At the SevenNet-0 (machine-learned potential) level, Mg₆HfZr₂In₃ (C2/m, #12) shows a modulus of rigidity (Hill average) of 18.83 GPa, a polycrystalline Young's modulus (Hill) of 51.65 GPa, a highest zone-center phonon frequency of the computed cell of 230.8 cm-1, a ΔH_mix relative to Mg₂HfIn (P4/mmm) and Mg₂ZrIn (P4/mmm) of 0.074 meV atom⁻¹, a Poisson's ratio (Voigt–Reuss–Hill average) of 0.372 and a longitudinal wave speed c_L in a polycrystal of 4.120 km s⁻¹. According to DFT (LDA), AlPS4 (I-4) has a modulus of rigidity (Hill average) of 19.07 GPa, a polycrystalline Young's modulus (Hill) of 47.50 GPa, a second-order elastic constant C11 of 54.89 GPa, a second-order elastic constant C12 of 4.54 GPa and a second-order elastic constant C13 of 31.36 GPa. At the PET-OMat-S (machine-learned potential) level, YAs₂P (Pm, #6) shows a modulus of rigidity (Hill average) of 44.54 GPa, a polycrystalline Young's modulus (Hill) of 109.6 GPa, a Poisson's ratio (Voigt–Reuss–Hill average) of 0.230, a longitudinal wave speed c_L in a polycrystal of 4.917 km s⁻¹, a S-wave velocity of the polycrystalline material of 2.910 km s⁻¹ and a Debye temperature from elastic constants of 346.3 K. At the PET-OMat-S (machine-learned potential) level, ZnAl4As4S (R3m) shows a modulus of rigidity (Hill average) of 38.20 GPa, a polycrystalline Young's modulus (Hill) of 96.00 GPa, a second-order elastic constant C11 of 122.9 GPa, a second-order elastic constant C12 of 40.48 GPa, a second-order elastic constant C13 of 32.71 GPa and a second-order elastic constant C33 of 134.2 GPa. At the PET-OMAD-S (machine-learned potential) level, BaAgAl3 (I4mm) shows a modulus of rigidity (Hill average) of 29.37 GPa, a polycrystalline Young's modulus (Hill) of 74.90 GPa, a second-order elastic constant C11 of 95.29 GPa, a second-order elastic constant C12 of 24.22 GPa, a second-order elastic constant C13 of 46.34 GPa and a second-order elastic constant C33 of 74.90 GPa. According to DFT-PBEsol, γ-CuBr (F4̄3m, #216) (1.5 GPa) has a modulus of rigidity (Hill average) of 11.76 GPa, a polycrystalline Young's modulus (Hill) of 33.21 GPa, a second-order elastic constant C11 of 71.11 GPa, a second-order elastic constant C12 of 58.44 GPa and a second-order elastic constant C44 of 17.78 GPa. When CuBr (F-43m) at ambient pressure is measured, the C11 is 43.5 GPa, the C12 is 34.9 GPa and the C44 is 14.7 GPa. According to DFT-PBEsol, K₂CaMgAs₂ (P4̄m2, #115) has a modulus of rigidity (Hill average) of 15.50 GPa, a polycrystalline Young's modulus (Hill) of 38.93 GPa, a second-order elastic constant C11 of 55.60 GPa, a second-order elastic constant C12 of 10.04 GPa and a second-order elastic constant C13 of 16.33 GPa. According to SevenNet-0+D3(BJ) (machine-learned potential), CsRbHgTe (F-43m) has a modulus of rigidity (Hill average) of 5.41 GPa, a polycrystalline Young's modulus (Hill) of 14.49 GPa, a second-order elastic constant C11 of 17.50 GPa, a second-order elastic constant C12 of 13.73 GPa, a second-order elastic constant C44 of 10.57 GPa and a Poisson's ratio (Voigt–Reuss–Hill average) of 0.339.